Calculated properties

Within r2SCAN on r2SCAN+rVV10 geometries, a substrate-free ZrO2 film 6 cation layers thick, cut parallel to the (-111) plane of the monoclinic P21/c crystal (no surface passivation, Y incorporated on Zr sites of the uppermost cation layer, 2 per 44 Å² cell along with 1 oxygen vacancy) (remark: the same calculation in r2SCAN+rVV10 missed its lab check) is found to have a segregation energy from the film's middle (negative if favorable) of -0.979 eV per Y.
Within r2SCAN on r2SCAN+rVV10 geometries, a slab model of the tetragonal HfO2 (101) surface (P42/nmc, free-standing, 6 cation layers) (indexed on a 3.6 × 3.6 × 5.2 Å cell, 1×2 cell, bare, doped with 2 Y for Hf and 1 O vacancy per 89 Å² cell, dopants in the second cation layer) (remark: the same calculation in r2SCAN+rVV10 missed its lab check; the doped film is only metastable; the doped film is only metastable with the dopants in the middle) is found to have a segregation energy from the film's middle (negative if favorable) of -0.555 eV per Y.
an unsupported 8-cation-layer slab model of the (01-12) surface of α-Al2O3 (corundum, R-3c) (indexed on a 4.8 × 4.8 × 13.0 Å cell, 2×2 cell, bare, doped with 1 Y for Al per 97 Å² cell, dopants in the outermost cation layer) was studied in LDA on r2SCAN+rVV10 geometries (remark: the same calculation in r2SCAN+rVV10 missed its lab check), where its segregation energy from the film's middle (negative if favorable) equals -2.213 eV per Y.
a free-standing Hf0.5Zr0.5O2 slab (parent phase: polar orthorhombic Pca21, orientation: (001), cation layers: 6) (polar axis c, Hf and Zr in alternate planes, 1×2 cell, with 2 × (OH⁻ added on the positive face and H⁺ added on the negative face), doped with 2 Y for Hf and 1 O vacancy per 53 Å² cell, dopants in the outermost cation layer at the polarization's positive face) was studied in one-shot HSE06 on r2SCAN+rVV10 orbitals and geometries (remark: the same calculation in r2SCAN+rVV10 missed its lab check; includes a lasting rearrangement of the host; the doped film is only metastable with the dopants in the middle; includes a lasting rearrangement of the host with the dopants in the middle), where its segregation energy from the film's middle (negative if favorable) equals -0.233 eV per Y.